- Ba3CaZn4Sn4 (space group C2/m): DFT (PBEsol) average nearest-neighbor distance around Ba (CN = 12) 3.580 Å, average nearest-neighbor distance around Ca (CN = 12) 3.467 Å
- BaSr3Pt4Te4 (space group C2/m): r2SCAN meta-GGA average nearest-neighbor distance around Ba (CN = 12) 3.509 Å, average nearest-neighbor distance around Sr (CN = 12) 3.450 Å